Computed values

Crystal, Symmetry, Functional, Shear modulus [GPa], Young's modulus [GPa]
tetragonal Be6Cu3Co5, P4/mmm, DFT (PBEsol), 109, 275
cubic Sn4AgAs3, P-43m, r²SCAN+rVV10, 8, 23